We ran r2SCAN ΔSCF on a zinc-on-gallium antisite (ZnGa) in monoclinic ZnGaInO₄ (P2/m) (Ga and Zn ordered in rows, charge -1, atom: Zn with 5 O at 1.98 to 2.33 Å, part of the defect) (remark: such values missed their lab check, which had only other elements) and found that its Zn 2p binding energy shift with respect to the pristine bulk is -0.58 eV, its initial-state component of the zinc 2p XPS chemical shift, referenced to the defect-free host is -0.58 eV and its final-state contribution to the Zn 2p core-level shift relative to the perfect crystal is 0.00 eV.